Computed values

La substituting for Al paired with Si substituting for Al in alpha-Al2O3 (global-minimum configuration found for each charge state) was studied in DD-r2SCAN (remark: the pair may not be bound; the supercell may bias an open shell's anisotropy; not checked against measurements), where its linear strain dependence of the formation energy under in-plane biaxial tension on (001), defect charge +2, Fermi level pinned at the valence band edge equals -356 meV/%, its strain sensitivity of the defect formation energy under [100] uniaxial tensile stress, signed minimum over orientations (q = +2, Fermi level at VBM) equals -163 meV/% and its maximum strain derivative of the defect formation energy over orientations, uniaxial tension along [100], charge state +2, Fermi level at the VBM equals -98 meV/%.